First-principles data

r2SCAN+rVV10 run on Mo3S4 (molybdenum sulfide) [R-3] finished: ρ_calc = 5.20 g cm⁻³, energy relative to competing phases = 65 meV atom⁻¹, atomization energy per atom = 5.11 eV atom⁻¹, N(EF) = 0.55 per eV per atom; vs expt.: density 5.2 g/cm³ (X-ray density from lattice parameters)
HSE06+D3 run on Ca2CdAs2 (calcium cadmium arsenide) [Cmc2_1] finished: net magnetization = 0.00 μ_B/atom
a hydrogen-like model (on r2SCAN+rVV10's band mass) run on Sb2Te3 [R-3m], Cd on Sb's site (remark: a hydrogen-like estimate) finished: min(ET − EV, EC − ET) for the deepest defect level = 0.00 eV, Cd acceptor level above the valence band maximum = 0.00 eV
r²SCAN run on In2GeTe [I-42d] finished: lowest energy change on exchanging the positions of two dissimilar atoms = 0.53 eV
r²SCAN run on Ac4Pt3Te (actinium platinum telluride) [Amm2] finished: ΔHf = -1.29 eV atom⁻¹
r2SCAN+rVV10 run on FeIn36Se17Te18 [P3m1] finished: V/N = 31.8 Å³ per atom
r²SCAN run on NdIr3Si2 (neodymium iridium silicide) [Imma] finished: V/N = 16.4 Å³ per atom
r2SCAN+rVV10 run on BaPb7Ti12O32 (barium lead titanium oxide) [Cm], (010) surface finished: surface energy σ = 1.23 J/m^2
r²SCAN run on V3B4 (vanadium boride) [Immm], (001) surface finished: vacuum work function = 3.93 eV
r²SCAN run on SrPd [Cmcm] finished: degree of elongation of the equilibrium particle shape = 1, flatness of the minimum-surface-energy crystal shape = 1.451, proportion of the equilibrium particle surface occupied by the dominant facet type = 51 %, mean surface energy of the equilibrium morphology = 0.60 J/m^2, formation energy at a particle size of 5 nm = -0.464 eV atom⁻¹, particle sphericity from the Wulff construction = 0.87
r²SCAN run on MgSnF6 (magnesium tin fluoride) [R-3] finished: V/N = 13.4 Å³ per atom
r2SCAN+rVV10, against HSE06's band edges run on dry ice (CO2), B substituting for C (B_{C}) (remark: relaxed again to a volume 8% smaller than its try's) finished: photon energy ħω_max at the maximum of the defect emission band = 4.37 eV, classical barrier for nonradiative carrier capture = 13.39 eV
r²SCAN run on Sr5Cu2O8 (strontium copper oxide) [I4/mmm] finished: ρ_calc = 5.43 g cm⁻³, energy relative to competing phases = 36 meV atom⁻¹, atomization energy per atom = 4.90 eV atom⁻¹
HSE run on In5P3Te3 [Pmm2] finished: net magnetization = 0.00 μ_B/atom
r²SCAN run on YZr2N3 (yttrium zirconium nitride) [P-3m1] finished: mean surface energy of the equilibrium morphology = 1.453 J/m^2, proportion of the equilibrium particle surface occupied by the dominant facet type = 99 %, flatness of the minimum-surface-energy crystal shape = 1, degree of elongation of the equilibrium particle shape = 1.01, particle sphericity from the Wulff construction = 0.81, formation energy at a particle size of 5 nm = -1.786 eV atom⁻¹
r2SCAN+U run on LiLa3MnO7 [P21/m] finished: incompressibility = 127 GPa
r2SCAN+U run on Ca4NaO25Si5TaTi4 [P1], neutral O monovacancy (V_{O}), O-rich finished: energy of formation = 5.72 eV
r²SCAN run on NdAgAs2 (neodymium silver arsenide) [P4/nmm] finished: ΔHf = -0.89 eV atom⁻¹
the study of doping limits (r2SCAN, against HSE06's band edges) run on Tl2SnO3 (thallium tin oxide) [Pnma] finished: depth of the n-type pinning level below the bottom of the conduction band = -0.05 eV, EF − EV at the p-type doping limit = -0.13 eV
r²SCAN run on intermetallic MgFeIr [Cmcm] finished: incompressibility = 149 GPa
derived from the study of a defect (r2SCAN, against HSE06's band edges), and from the study of self-trapping (r2SCAN, with the carrier's self-interaction removed) run on Al2Si2O7 [C2/c], interstitial H finished: energy cost of replacing a hole with a proton = -1.28 eV
r²SCAN run on Gd2Ti2O7 (gadolinium titanium oxide) [Fd-3m], (110) surface (remark: with the H2O split) finished: adsorption energy E_ads of H2O on a surface metal or metalloid cation = -1.26 eV, H2O adsorption energy minus NH3 adsorption energy on a metal/metalloid cation = -0.23 eV
r²SCAN run on intermetallic YAgGa [C2/m] finished: incompressibility = 83 GPa
r²SCAN run on KAs [P212121] finished: ΔHf = -0.60 eV atom⁻¹; vs expt.: formation enthalpy -102.9 kJ/mol (298 K)